Simulation summary

[HSE06 on r2SCAN+rVV10 geometries] sphalerite-type AlN with Zn and Ta occupying 16.7% and 8.33% of the cation sublattice, respectively, fully relaxed Al36Zn8Ta4N48 supercell, one special quasi-random structure (remark: this method missed its lab check): computed band gap E_g (counting any defect levels) = 1.58 eV
[DFT (PBEsol)] α-quartz SiO2 in P3221, no. 154, sodium hopping between interstitial positions, path: the lowest for long-range travel along one line, charge +1 (remark: not checked against measurements): lowest principal value of the elastic dipole difference, saddle point minus orientation-averaged ground state (positive = expansive) = -2.1 eV, intermediate principal value of the saddle-point elastic dipole tensor relative to the orientation-averaged ground state (positive = expansive) = 0.3 eV, ΔP_max, largest principal elastic dipole of the transition state after subtracting the orientation-averaged ground-state dipole (positive for dilatation of the crystal) = 2.5 eV
[LAK on r2SCAN geometries] amorphous InGaZnO4 (cooled at 270 K/ps), O atom (bonded to 1 In, 2 Ga and 1 Zn; 2.98 Å from the defect) at interstitial H (charge -1; as a hydroxyl; nearest metals Ga at 2.3 Å, Ga at 2.6 Å, In at 2.9 Å, Ga at 2.9 Å and Zn at 3.0 Å) (remark: such values missed their lab check; a learned potential made the glass; metals trap two of the electrons, and in HSE06 such forms are almost never as stable as charge +1; includes a lasting rearrangement of the glass): C_Q(¹⁷O) = 2.30 MHz
[PBEsol at r2SCAN's lattice] monoclinic HfO2 in P21/c, Mg on Hf's site next to interstitial H, charge -1, C1 symmetry, local vibrational mode: the 3rd highest of 3, a bend or wag of H across its bond to O (remark: its lab check passed, but had no case like this; may lie within the host's longitudinal optical band): harmonic wavenumber = 874 cm⁻¹
[RPBE//rev-vdW-DF2] Pt2Si(301) surface in I4/mmm, no. 139, outer planes as cut: Pt/Si/Pt/Pt at depths of 0.0/0.3/0.6/1.3 Å, axes: 4.0 × 4.0 × 6.0 Å (remark: not checked against measurements): γ_surf = 1.24 J m⁻²
[HISS] titanium substituting for gallium together with added hydrogen near the amorphous Al2O3/amorphous InGaZnO4 interface, in the amorphous InGaZnO4, 2.2 Å away from interface 1 (remark: one site in one model; shallow levels aren't counted): equilibrium charge state over the entire bandgap of amorphous InGaZnO4 = 2 e
[DFT (r2SCAN)] N-substituted O site in an a-SiO2 stack with Mo(110) electrodes on both sides and 1.8 more O per square nanometre, 1.5 Å from the outermost atomic plane of the electrode at interface 1, coordinated by 2 Mo and 1 Si, 8.9×10¹³ cm⁻² (remark: one site in one model; includes a wider rearrangement of the stack; not checked against measurements): formation energy with E_F at the electrode Fermi level, relative to N2 and O2 molecules = 1.93 eV
[rev-vdW-DF2] SiH3SiH2* fragmentation step giving SiH3* + SiH2* on a CoSi(100) slab with an Co/Si mixed termination (remark: this method missed its lab check; the saddle has no imaginary mode on a rigid slab): forward activation barrier from the adsorbed reactant = 0.36 eV
[PBEsol at r2SCAN's lattice] wurtzite AlN, scandium replacing aluminum adjacent to an interstitial hydrogen atom, charge -1, Cs symmetry, local vibrational mode: the 3rd highest of 3: harmonic wavenumber = 1253 cm⁻¹
[DD-RSH-CAM] tetragonal BaTiO3 in P4mm, interstitial Ru (remark: the perfect host is probably unstable at 0 K; a further charge may be stable; a lower state may be missing; this method missed its lab check): upper limit of the stable charge-state range = 4 e, lowest stable net charge = 0.00 e
[ωB97M-V//ωB97X-D3(BJ)] VO(NH2)3⁻(g) → V(NH2)3⁻(g) + O(g) (remark: not checked against measurements; unsure, as CCSD(T) disagrees): D(0 K) = 6.62 eV
[PBEsol on r2SCAN geometries] NiAl in Pm-3m, dissolved Ta, rich limits set by the pure elements or spontaneous vacancies, ignoring other compounds (remark: the same calculation in r2SCAN missed its lab check; this route is in doubt): equilibrium activation energy Q for diffusion via Ni vacancies in the Ni-rich limit, measured from its lowest-energy site = 6.61 eV, Ni-rich equilibrium activation enthalpy of diffusion via V_Al, with its most stable site as the zero of energy = 2.64 eV, Al-rich equilibrium activation enthalpy of diffusion via V_Ni, with its most stable site as the zero of energy = 3.26 eV, equilibrium activation energy Q for diffusion via Al vacancies in the Al-rich limit, measured from its lowest-energy site = 3.76 eV